Computed values

rev-vdW-DF2 run on an adlayer of EtCp on Ni(111), 1.32 nm² cell (remark: not checked against measurements; a forced packing, past saturation) finished: mean formation energy per adsorbate (3.8 per nm², against CH4(g) and H2(g)) = 6.16 eV
rev-vdW-DF2 on r2SCAN+rVV10 geometries run on Ir adatom on free-standing 1L 1H-WSe2 with one V_W point defect (remark: not checked against measurements; a trap on the path costs more to leave; from below, a trap on the path costs more to leave; leaving the opening costs more) finished: barrier to pass through the sheet from where it lands (from above) = 0.11 eV, barrier to pass through the sheet from where it lands (from below) = 0.11 eV
LAK ΔSCF on r2SCAN geometries run on amorphous indium gallium zinc oxide with an atomic ratio of In:Ga:Zn = 4:2:3, hydroxyl's O at interstitial H (charge +1) (remark: a learned potential made the glass; some sites aren't minima in HSE06; some sites include a lasting rearrangement of the glass) finished: scatter (1σ) of the core-level O 1s binding-energy shift (over 23 sites) = 0.36 eV
PBE0-D3(BJ) run on gas-phase reaction W(CO)5(PF3) → W(CO)5 + PF3 finished: W-P distance to the leaving ligand in the reactant = 2.370 Å, total Wiberg-Mayer bond order to the leaving ligand = 0.66, relaxed force constant of the bond that breaks = 189 N/m, Bader charge on the leaving ligand in the reactant = -0.10 e, electronic dissociation energy to unrelaxed fragments = 205 kJ/mol
HSE06-D3(BJ)//r2SCAN+rVV10 run on otherwise clean silicon (001)-(2×1) surface whose top atomic layer is germanium, reaction SiCl2* → SiCl* + Cl* (decomposition of an adsorbed fragment; the group's Cl moves to a surface Ge atom that is two bonds from its site) bridging the two atoms of one dimer (Ge and Ge), lateral cell area of 2.36 nm² (remark: not checked against measurements) finished: reaction energy = 0.45 eV
ωB97M-V//ωB97X-D3(BJ) run on unimolecular decomposition NbF5(C2H4)⁻ → F + NbF4(C2H4)⁻ in vacuum (remark: not checked against measurements) finished: dissociation energy at 0 K = 4.72 eV
CCSD(T)//ωB97X-D3(BJ) run on reaction FeH2(CO)(g) + e⁻ → FeH2⁺(g, rearranged) + CO(g) + 2e⁻ (remark: not checked against measurements; a ground state's spin is unsure) finished: thermochemical threshold energy at 0 K = 8.35 eV
r2SCAN+rVV10 run on amorphous SiO2 with 4.1 OH per nm², band of the rock of CH3 bonded to C (mixed with the C-C stretch of CH2 bonded to C and Si; skeletal bend at Si bonded to C and three O; the lower in wavenumber of 2 such; one mode per cell) at the reacting site after the step O-H* + Si(nPr)(OMe)3 → O-Si(nPr)(OMe)2* + MeOH, 1.5 nm² cell (remark: such values missed their lab check in r2SCAN+rVV10; one small patch, and a learned potential made the glass; the product may have lower forms) finished: harmonic wavenumber = 911 cm-1, harmonic wavenumber with D in place of H = 721 cm-1
RPBE//PBE0-D3(BJ) run on gas-phase reaction CuCl → Cu + Cl finished: reaction enthalpy at 298 K = 344.1 kJ/mol
transition-state theory on r2SCAN+rVV10 run on amorphous SiBCN network in which 8% of the atoms are hydrogen (simulation cell Si28B24N54C8H10), reaction Si-C + HBr → Si-Br + H-C of one molecule with one Si-C bond, for one 1.93 Å Si–C bond selected for low transition-state energy, attacked Si coordinated by 3 N and 1 C, leaving C by 2 B and 2 Si, at 95°, 112° and 129° to the breaking bond (remark: not checked against measurements; the glass is a bond-switching model; this glass's gap and easiest reactions may be those of defects; no tunnelling or back reaction) finished: log10 of the rate constant in s⁻¹ (once the molecule is beside the bond, 400 °C) = 0.8, log10 of the rate per bond in s⁻¹ (in equilibrium with the gas at 1 bar, 400 °C) = -2.6, log10 of the rate constant in s⁻¹ (once the molecule is beside the bond, 900 °C) = 5.7, log10 of the rate per bond in s⁻¹ (in equilibrium with the gas at 1 bar, 900 °C) = 0.9
rev-vdW-DF2//PBE0-D3(BJ) run on gas-phase reaction Zn(C2H5)Br → Zn(C2H5) + Br (remark: not checked against measurements) finished: reaction enthalpy at 298 K = 378.2 kJ/mol
PBEsol run on Ag3BO3 (R32), r2SCAN-relaxed structure (remark: the lattice has imaginary phonons at 295 K in one or more functionals) finished: mean Fermi velocity = 3.25 ×10⁵ m/s
r2SCAN on HSE06 geometries run on GaInO4Zn (P2/m), F in an interstitial position (F_i), Ga and Zn ordered in rows, charge 0, spin 1/2, about Cs symmetry, nucleus: Ga with 5 O at 1.90 to 2.00 Å, 2.0 Å from the atom with the most spin (remark: the isotropic part lacks core polarization; in a test radical the isotropic part was over 25% off the all-electron value) finished: isotropic ⁶⁹Ga hyperfine coupling a = -101 MHz, axial ⁶⁹Ga hyperfine coupling b (A∥ = a + 2b) = -2.20 MHz
r²SCAN run on 2H-MoS2 (P63/mmc), interstitial H next to interstitial H, 2H polytype, at the measured lattice, charge 0, Ci symmetry, local vibrational mode: the 4th highest of 4, mainly a rattling of the whole H2 molecule finished: share of the mode's kinetic energy (on the other of the defect's two H) = 0.45, share of the mode's kinetic energy (on one of the defect's two H) = 0.45, angle of the motion from the c axis (for the other of the defect's two H) = 82 degrees
rev-vdW-DF2 run on a 3-layer stack of WSi2N4 in AbBcBbA CaAbAaC AcCbCcA stacking, sites lettered from the bottom, anions in capitals (remark: not checked against measurements) finished: calculated band gap = 1.88 eV
HSE06 ΔSCF on r2SCAN+rVV10 geometries run on bare monoclinic HfO2(-111), surface Hf atom (bonded to 6 O, and to O of the adsorbate; 1.1 Å below the adsorbate-free surface's top heavy atom) beside the adsorbed product of the step MoO2Cl2 → MoO2Cl* + Cl*, coverage 0.76 per nm² (remark: its lab check passed, but had no case like this; the product may have lower forms; less sure for a transition metal in a compound) finished: core-level Hf 4f7/2 binding-energy shift (relative to the substrate's own line) = -0.10 eV